First-principles data

a CuInP2S6-type monolayer of CuInP2Se6, at -2% biaxial strain, relaxed from a polar start, dipole pointing up by r2SCAN+rVV10 (remark: not checked against measurements) => cell parameter a 6.287 Å, separation of the two outermost atomic planes 3.53 Å, 2D polarization P$_z$ (+z upward, normal to the layers) 3.32 pC/m, electrostatic potential offset of the upper vacuum from the lower vacuum 0.375 V, mean in-plane 2D stress σ, tension positive -2.01 N/m
reaction Ru(chd)(CO)3* → Ru(chd)(CO)2* + CO* on Al-terminated RuAl(100) precovered with 1.9 CH3CH(CH2)CH3 per nm², 1.61 nm² cell, chd: 1,3-cyclohexadiene by optB88-vdW//rev-vdW-DF2 (remark: the same calculation in rev-vdW-DF2 missed its lab check on clean surfaces' barriers; any barrier to entering the layer is left out; DFT didn't follow the whole path) => E$_a$,app (from the gas-phase reactant) -1.34 eV
tetragonal rutile SnO$_2$, sulfur dopant on an oxygen site, charge +1, spin 1/2, about C2v symmetry, nucleus: Sn with 5 O at 1.91 to 2.08 Å and 1 S at 2.36 Å, 2.36 Å from the atom with the most spin by HSE06 (remark: this charge is never the stable one) => local spin population from Voronoi analysis -0.005 electrons, s-orbital spin population in the atom's PAW sphere -0.003 electrons, l = 1 component of the spin population in the atom's PAW sphere -0.005 electrons, integrated d spin density inside the atomic PAW sphere -0.003 electrons, f-electron spin density integrated over the atomic PAW sphere 0.001 electrons
reaction Rh(C2H4)2(acac)* → Rh(C2H4)(acac)* + C2H4* on Rh(111) precovered with 15.9 Zn per nm², 1.57 nm² cell, acac: acetylacetonate by r2SCAN+rVV10//rev-vdW-DF2 (remark: the same calculation in rev-vdW-DF2 missed its lab check on clean surfaces' barriers; the slab's lower magnetic state isn't used; it binds differently on the clean surface; the clean surface's value is doubtful) => ΔE$_a$,app (covered − clean), with gas-phase reference states 2.25 eV